{"formula": "Y2Rh3Al", "sg": "R-3m", "xc": "r2SCAN meta-GGA", "NN Rh–Al separation [Å]": 2.53, "NN Y–Rh separation [Å]": 2.86}
{"formula": "CePO4 (cerium orthophosphate)", "sg": "P2_1/c", "xc": "r2SCAN+U", "NN P–O separation [Å]": 1.53, "NN Ce–O separation [Å]": 2.45}
{"formula": "ordered Sr0.5Ca0.5CuSi", "sg": "P-3m1", "xc": "r2SCAN meta-GGA", "NN Cu–Si separation [Å]": 2.34, "NN Ca–Cu separation [Å]": 3.17, "NN Sr–Si separation [Å]": 3.31}
{"formula": "K4LaPu3O12", "sg": "C2/m", "xc": "r2SCAN+U", "NN Pu–O separation [Å]": 1.94, "NN La–O separation [Å]": 2.35, "NN K–O separation [Å]": 2.86}
{"formula": "ZrPdGa5", "sg": "P4/mmm", "xc": "r2SCAN meta-GGA", "NN Pd–Ga separation [Å]": 2.55, "shortest Ga–Ga distance [Å]": 2.78, "NN Zr–Ga separation [Å]": 2.87}
{"formula": "Ca2Ac3NpN6", "sg": "P-1", "xc": "r2SCAN meta-GGA", "NN Np–N separation [Å]": 2.08, "NN Ac–N separation [Å]": 2.54, "NN Ca–N separation [Å]": 2.58}
{"formula": "NaAg2InF8", "sg": "I422", "xc": "r2SCAN meta-GGA", "NN Ag–F separation [Å]": 2.10, "NN In–F separation [Å]": 2.20, "NN Na–F separation [Å]": 2.39}
{"formula": "Hg2GeSe4", "sg": "I-4", "xc": "r2SCAN+rVV10", "NN Ge–Se separation [Å]": 2.38, "NN Hg–Se separation [Å]": 2.67}
{"formula": "W2Te3Se", "sg": "P-6m2", "xc": "r2SCAN+rVV10", "NN W–Se separation [Å]": 2.57, "NN W–Te separation [Å]": 2.71}
{"formula": "VOF2 (vanadyl difluoride)", "sg": "P2", "xc": "r2SCAN+U", "NN V–O separation [Å]": 1.61, "NN V–F separation [Å]": 1.93}
{"formula": "AgInSnBr6", "sg": "P4_2nm", "xc": "r2SCAN+rVV10", "NN In–Br separation [Å]": 2.70, "NN Ag–Br separation [Å]": 2.81, "NN Sn–Br separation [Å]": 2.93}
{"formula": "Li2TlPS4", "sg": "I-42m", "xc": "r2SCAN meta-GGA", "NN P–S separation [Å]": 2.05, "NN Li–S separation [Å]": 2.55, "NN Tl–S separation [Å]": 3.16}
{"formula": "SrIr2Ga9", "sg": "P6/mmm", "xc": "r2SCAN meta-GGA", "NN Ir–Ga separation [Å]": 2.35, "NN Sr–Ga separation [Å]": 3.47}
{"formula": "CsTl5O8", "sg": "C2/m", "xc": "r2SCAN meta-GGA", "NN Tl–O separation [Å]": 2.12, "NN Cs–O separation [Å]": 3.09}
{"formula": "Fr3AgF4", "sg": "Immm", "xc": "r2SCAN meta-GGA", "NN Ag–F separation [Å]": 2.33, "NN Fr–F separation [Å]": 3.02}
{"formula": "LaScNi10", "sg": "Pmmm", "xc": "r2SCAN meta-GGA", "shortest Ni–Ni distance [Å]": 2.36, "NN Sc–Ni separation [Å]": 2.67, "NN La–Ni separation [Å]": 2.85}